Computed values

r2SCAN+rVV10 predicts that Sr6Bi2AsSe [P21/c] has an electrons per atom (filled shells, Bi 6s) of 1.8, a band centre from the Fermi level (filled shells, Bi 6s) of -10.76 eV, an electrons per atom (filled shells, Bi 6p) of 4.9, a band centre from the Fermi level (filled shells, Bi 6p) of -2.15 eV, an electrons per atom (filled shells, As 4s) of 1.8 and a band centre from the Fermi level (filled shells, As 4s) of -10.38 eV. r2SCAN meta-GGA gives LaAg3In2 [C2/m] an electrons per atom (filled shells, La 5d) of 2.2, a band centre from the Fermi level (filled shells, La 5d) of -2.14 eV, an electrons per atom (filled shells, La 4f) of 0.1, a band centre from the Fermi level (filled shells, La 4f) of -1.80 eV, an electrons per atom (filled shells, Ag 4d) of 9.8 and a band centre from the Fermi level (filled shells, Ag 4d) of -5.08 eV. r2SCAN meta-GGA predicts that EuIrSn2 [Cmcm] has an electrons per atom (filled shells, Eu 5d) of 1.8, a band centre from the Fermi level (filled shells, Eu 5d) of -3.25 eV, an electrons per atom (filled shells, Eu 4f) of 6.8, a band centre from the Fermi level (filled shells, Eu 4f) of -0.33 eV, an electrons per atom (filled shells, Ir 5d) of 8.2 and a band centre from the Fermi level (filled shells, Ir 5d) of -2.65 eV. r2SCAN+U+rVV10 predicts that CuFeIBr3 [P1] has an electrons per atom (filled shells, Br 4p) of 5.5 and a band centre from the valence band top (filled shells, Br 4p) of -2.95 eV.